Compound	Symmetry	Case	Theory	V/N [Å3/atom]
indium gallium antimonide InGaSb2	P3m1, #156	+2% (0001) biaxial strain	SevenNet-0 (machine-learned potential)	34.0
scandium gallium oxide ScGaO3	P6_3/mmc, #194	+1% (0001) biaxial strain	PET-OMat-S (machine-learned potential)	11.5
Li6CS	P-6m2, #187	-	SevenNet-l3i5 (machine-learned potential)	12.8
Al4NPAs2	P-42m, #111	under an applied pressure of 2 GPa	GFN1-xTB (tight binding)	18.4